| Crystal | Symmetry | Case | Method | Remark | Fermi contact hyperfine coupling a_iso of ¹⁷O [MHz] | ¹⁷O dipolar hyperfine coupling T (A∥ = a_iso + 2T) [MHz] |
|---|---|---|---|---|---|---|
| α-quartz SiO2 | P3221 | As on Si's site next to B on Si's site, charge +1, spin 1/2, about C1 symmetry, nucleus: O with 2 Si at 1.61 to 1.63 Å, 2.63 Å from the atom with the most spin | r2SCAN on HSE06 geometries | HSE06, which gave the structure, may spread the hole too far; in a test radical the isotropic part was over 25% off the all-electron value | -11.6 | -8.33 |